When an O atom (bonded to 3 Ga; 3.06 Å from the defect) at an O vacancy (charge 0; the missing O was bonded to 1 In, 1 Ga and 2 Zn; nearest metals In at 1.9 Å, Zn at 2.0 Å, Zn at 2.2 Å, Ga at 2.3 Å and Zn at 3.6 Å) in reduced-density amorphous InGaZnO4 (ρ = 5.53 g cm⁻³) is calculated with HSE06 on r2SCAN geometries (remark: such values missed their lab check; a learned potential made the glass), the ¹⁷O quadrupole coupling constant (C_Q) is 5.53 MHz.

When a freestanding (112)-oriented tetragonal Hf0.5Zr0.5O2 (P42/nmc) thin film with a thickness of 3 cation layers (indexing cell: 3.6 × 3.6 × 5.2 Å, ordering: alternate Hf/Zr planes, surfaces: bare, symmetry: constrained) is calculated with r2SCAN+rVV10 (remark: not checked against measurements; keeps its phase only while its symmetry is held), the magnitude of the in-plane relative cation–anion displacement in the middle of the slab is 0.026 Å and the unsigned cation–anion polar displacement along the film normal at mid-thickness is 0.000 Å.